DFT results

Compound  Theory  Shortest distance across the interface [Å]  Dipole-induced potential shift at the interface [eV]
I4/mmm In(110) on R-3m KPrTe2(10-14)  r2SCAN+rVV10  3.51  0.232
P213 CoSi(100) on F-43m InP(100), fit 2  r2SCAN+rVV10  2.21  -0.861